Calculated properties

With r²SCAN+rVV10, we obtain for the band of the Hf-O stretch of OH bonded to Hf (mixed with the torsion of OH bonded to Hf; 2 modes per cell) at the reacting site before the step O-H* + HfI4 → O-HfI3* + HI on hydroxylated monoclinic HfO2(-111), with 2.3 terminal OH and 2.3 bridging OH per nm² (1.3 nm² cell) (remark: such values missed their lab check in r2SCAN+rVV10; less sure, as it couples to atoms that were held) a lowest harmonic frequency in the band of 518 cm^-1, a maximum harmonic wavenumber among the band's modes of 542 cm^-1, a vibrational wavenumber (harmonic, probing field normal to the surface) of 541 cm^-1 and an infrared absorption wavenumber (harmonic approx., in-plane field) of 529 cm^-1.